First-principles data

clean (110) surface of molybdenum, surface Mo atom (bonded to H and 10 Mo, and to Cl of the adsorbate; level with the adsorbate-free surface's top heavy atom) beside reacted HfCp2Cl2 (split into C10H9ClHf (on Mo), H (on Mo) and Cl (on Mo)), coverage 0.89 per nm² by r2SCAN ΔSCF on r2SCAN+rVV10 geometries (remark: its lab check passed, but had no case like this; other products may be lower) => Fermi-referenced Mo 3d5/2 XPS binding energy calibrated to a single measured peak 227.73 eV, Mo 3d5/2 binding energy shift relative to the substrate peak -0.17 eV, initial-state part of BE(Mo 3d5/2) − BE(substrate Mo 3d5/2) 0.00 eV, final-state (screening) contribution to the Mo 3d5/2 binding energy shift from the substrate line -0.17 eV
2×1-reconstructed Si(100) slab with both atoms of every dimer singly Cl-terminated, Mo atom (in Cl2MoO2; bonded to 2 O and 2 Cl, and to Cl of the surface) of reacted MoO2Cl2 (turned into Cl3MoO2 (with Cl from the slab, on Si)), coverage 0.85 per nm² by r2SCAN ΔSCF on r2SCAN+rVV10 geometries (remark: its lab check passed, but had no case like this; its calibration, in a metal, may not carry over; other products may be lower; less sure, as electrons probably drifted into a level that the hole pulls down; functionals disagree widely; less sure for a transition metal in a compound) => Mo 3d5/2 XPS binding energy referred to the vacuum level of the surface before adsorption and calibrated to a single measured peak 236.95 eV